calcite LuBO3 in R-3c by DFT (PBE) → static dielectric constant ε$_0$ 12.3
TiAl3 in P4/mmm by RPBE+SOC → mean density of states in a window of roughly ±0.2 eV centred on E$_F$ 0.781 states/eV per atom, average Fermi velocity 4.016 10⁵ m/s